Calculated properties

Formula & Space group & Method & Result \\
\hline
C$_{7}$H$_{6}$AgNO$_{2}$ & Pna2$_{1}$ & r²SCAN & r2SCAN E$_{g}$ w/o SOC 2.68 eV \\
Ba$_{4}$In$_{6}$Bi$_{7}$ & Im$\bar{3}$m & r2SCAN+rVV10 & G-modulus 16.3 GPa; Young's modulus 42.6 GPa; Poisson's ratio (μ) 0.31; volumetric mass density 7.91 g cm⁻³; B 36.9 GPa; elastic anisotropy (universal index) 0.07 \\